DFT results

According to TASK, H_i near the a-SiO2/a-InGaZnO4 interface (z = 0.3 Å into a-SiO2 (z = 0 at interface 2), nearest bonded atoms 1 O at q = +1, 1 In and 1 Zn at q = -1) (remark: one site in one model; shallow levels aren't counted; its depth differs with its charge) has a stable charge across the gap of amorphous InGaZnO4 of 1 e. At the HSE06 hybrid DFT level, O vacancy with 2 added F atoms near the amorphous Al2O3/amorphous InGaZnO4 interface (depth in a-Al2O3 = 5.1 Å, relative to interface 1) (remark: one site in one model; shallow levels aren't counted) shows a stable charge across the gap of amorphous InGaZnO4 of 0.00 e. At the r2SCAN meta-GGA level, H_i near the a-HfO2/a-InGaZnO4 interface (6.8 Å from interface 1 in a-InGaZnO4, bonded to 1 O for q = +1 and to 1 O for q = -1) (remark: one site in one model; shallow levels aren't counted) shows a stable charge across the gap of amorphous InGaZnO4 of 1 e.